crystal	symmetry	case	method	remark	result
α-Zn₃P₂	P4₂/nmc, tetragonal	ruthenium dopant on a zinc site (Ru_{Zn}) (site 3 of 3), sublattice concentration 1/24	HSE06	-	calculated gap between filled and empty levels 0.104 eV
AuInTe₂ (gold indium telluride)	P2₁, monoclinic	(100) surface, 13.7-Å-thick slab	PBEsol	-	electron affinity 4.75 eV
Ti₃MoIr₂ intermetallic	Cmmm, orthorhombic	(100) surface, 8.7-Å-thick slab	LDA	-	density of states within about 0.2 eV of the Fermi level 0.773 states/eV per atom
BiIn₃SSeTe₄	Cm, monoclinic	-	PET-MAD-S 1.6 (machine-learned potential)	doubtful: it includes the strain energy of another functional's geometry	energy of mixing from In4SSeTe4 and Bi4SSeTe4 in the Cm structure -2.412 meV/atom
Ba₃Sr₅Bi₈O₂₀ (barium strontium bismuth oxide)	Pm, monoclinic	-	HSE06	-	calculated band gap 3.29 eV
CoLa₂SrBaTe₂O₁₂	R3, rhombohedral	-	r²SCAN+rVV10	-	volume 13.2 Å³/atom
La₂ZnGe (lanthanum zinc germanide)	Fm3̄m, cubic	-	HSE06	-	density of states within about 0.4 eV of the Fermi level 0.517 states/eV per atom
CdHgZn₂Te₄ (cadmium mercury zinc telluride)	Cm, monoclinic	gallium dopant on a mercury site (Ga_{Hg}), sublattice concentration 1/4	r²SCAN	-	lattice constant a 16.52 Å; lattice constant b 4.443 Å; lattice constant c 7.806 Å; mean distance from the doped site to its 4 nearest neighbours 2.773 Å; change in volume per atom -0.238 %
LaMnAl₃ intermetallic	R3̄m, rhombohedral	magnesium dopant on a manganese site (Mg_{Mn}), sublattice concentration 1/7	PBEsol	-	substitution energy 3.12 eV
SrPb₂Ti₃O₉ (strontium lead titanium oxide)	Pm, monoclinic	-	r²SCAN	-	calculated widest gap near the Fermi level 2.372 eV; calculated gap between filled and empty levels 2.372 eV
Ca₃Zn₄ intermetallic	C2/m, monoclinic	indium dopant on a zinc site (In_{Zn}) (8-fold site), sublattice concentration 1/20	r²SCAN+SOC	doubtful: it includes the strain energy of another functional's geometry	substitution energy -0.57 eV
Sc₄TiSb₅ (scandium titanium antimonide)	-	thin (001)-oriented layer, approximately 14 Å thick, {100} in cubic notation	LDA	-	work function 4.41 eV
LaYOs₄ intermetallic	F4̄3m, cubic	zirconium dopant on an yttrium site (Zr_{Y}), sublattice concentration 1/4	r²SCAN	-	substitution energy 0.13 eV
LuZnSn2	P4/nmm	-	PBEsol	-	volume 21.6 Å³/atom
ordered Sb₂Se₀.₅Te₂.₅	-	neutral missing antimony atom (V_{Sb}) (next to 2 Se and 4 Te) in a sheet, 20-atom supercell, elemental reference states	PBEsol	-	defect formation energy 1.56 eV
MnIr2Al3	P4/mmm	(110) surface, 8.3 Å film	HSE06	-	work function 4.86 eV
fcc Co	-	zirconium substitutional (Zr_{Co}), sublattice concentration 1/27	PBEsol+DMFT	-	largest lasting moment of a d shell in the paramagnet 0.704 μB; largest instantaneous moment of a d shell 1.613 μB
Cr₂CoGe (chromium cobalt germanide)	F4̄3m, cubic	-	LDA	doubtful	density of states within about 0.4 eV of the Fermi level 1.025 states/eV per atom; spin polarisation near the Fermi level 53.82 %; largest spin moment on one atom 1.279 μB
LiRb₂AsO₄	P2₁, monoclinic	barium dopant on a rubidium site (Ba_{Rb}) (7-fold site), sublattice concentration 1/8	PBEsol	doubtful: it relaxed to a cell whose proportions differ from the given one's by over 8%	substitution energy -0.32 eV
Ti5Co6Cu	Immm	-	PBEsol+DMFT	-	largest lasting moment of a d shell in the paramagnet 0.273 μB; largest instantaneous moment of a d shell 1.617 μB; mass enhancement of the quasiparticles 1.421
Nb₃Au intermetallic	Pm3̄n, cubic	lutetium dopant on a niobium site (Lu_{Nb}), sublattice concentration 1/24	r²SCAN	-	substitution energy -0.12 eV
ordered Ga₀.₅Al₀.₅P	P2/m, monoclinic	(001) surface, 19.4-Å-thick slab	PBEsol+D3(BJ)+SOC	-	ionization energy 4.74 eV
Ni₂Cu intermetallic	C2/c, monoclinic	(001) surface, 8.1-Å-thick slab	PBEsol+DMFT	-	largest lasting moment of a d shell in the paramagnet 0.513 μB; largest instantaneous moment of a d shell 1.024 μB; mass enhancement of the quasiparticles 2.939
Ta₄Nb₅W intermetallic	Amm2, orthorhombic	-	PBEsol	-	density of states within about 0.4 eV of the Fermi level 1.252 states/eV per atom; highest zone-centre vibration of the computed cell 214.4 cm⁻¹; energy of mixing from Ta2W3 and Ta2Nb3 in the I4/mmm structure 5.2 meV/atom